First-principles data

Compound  Symmetry  Functional  Remark  Energy of mixing from WO3 and MoO3 in the P4/nmm structure [meV/atom]
ordered Mo<sub>0.5</sub>W<sub>0.5</sub>O<sub>3</sub>  P4mm  r2SCAN  doubtful: the cell and its end members may not have kept one structure  3.088